First-principles data

Crystal	System	Functional	Remark	¹⁷O QCC (C_Q) [MHz]
amorphous InGaZnO4 of low density (5.53 g/cm³)	O atom (bonded to 1 In, 1 Ga and 1 Zn at 1.81 to 2.10 Å) (the lower in coupling of 2 such), defect-free, quenched sample 1	LAK on r2SCAN geometries	such values missed their lab check; a learned potential made the glass	4.05